First-principles data

r²SCAN predicts that Pd2MnSn (Fm-3m) has a permittivity at 633 nm (ε1) of -4.1 and a permittivity at 633 nm (ε2) of 7.5.

r²SCAN gives SnRh3Mg2 (Cmmm, No. 65) a mean Bader basin volume (Mg) of 5.2 Å³, a mean Bader basin volume (Rh) of 21.9 Å³ and a mean Bader basin volume (Sn) of 15.6 Å³.

r2SCAN+rVV10 predicts that Ba2PdAuBi2 (P-6m2) has an interband ε2 (0.5 eV) of 0.87, an interband ε2 (0.75 eV) of 12, an interband ε2 (1 eV) of 16, an interband ε2 (1.25 eV) of 9.1, an interband ε2 (1.5 eV) of 10 and an interband ε2 (2 eV) of 13.

HSE predicts that Ce3Mn2N6 (I4/mmm) has a theoretical band gap of 0.51 eV.

r²SCAN gives InNi2Sr2 (Cmmm, No. 65) a reflectance (450 nm) of 55 %, a reflectance (550 nm) of 55 %, a reflectance (633 nm) of 55 % and a reflectance (650 nm) of 55 %.

HSE gives ordered YAs0.8P0.2 (I4/m, No. 87) a theoretical band gap of 0.00 eV.

r²SCAN predicts that Ti2GaAl (P4/mmm) has a formation energy of -0.48 eV per atom.

r²SCAN gives Zn11IrLa (C2/m, No. 12) an interband ε2 (0.5 eV) of 108, an interband ε2 (0.75 eV) of 70, an interband ε2 (1 eV) of 49, an interband ε2 (1.25 eV) of 39, an interband ε2 (1.5 eV) of 32 and an interband ε2 (2 eV) of 20.

r²SCAN predicts that Ca4Ni4Si3 (Cmcm) has a unscreened plasma energy of free electrons of 3.65 eV, a least unscreened plasma energy over polarisations of 0.93 eV, a lowest plasmon of 13.67 eV, a plasmonic quality −ε1/ε2 at 633 nm of 0.24, a sunlight absorbed by an opaque piece of 45 % and a daylight through a 10 nm film of 38 %.

r2SCAN+U gives lithium iron(III) pyrophosphate (LiFeP2O7) (P21, No. 4) a log moment slope with log volume of 0.01 and a hydrostatic bulk modulus of 60.9 GPa.

r²SCAN predicts that Ca2CuGa2 (C2/m) has a unscreened plasma energy of free electrons of 3.17 eV, a least unscreened plasma energy over polarisations of 2.25 eV, a lowest plasmon of 12.44 eV, a plasmonic quality −ε1/ε2 at 633 nm of 0.44, a sunlight absorbed by an opaque piece of 39 % and a daylight through a 10 nm film of 31 %.

r²SCAN gives Fe2HoGe2 (I4/mmm, No. 139) a shear modulus of 57.5 GPa, a Young's modulus of 148 GPa, a Poisson ratio of 0.29, a density of 8.49 g/cm³, a hydrostatic bulk modulus of 116 GPa and a universal anisotropy index of 0.37.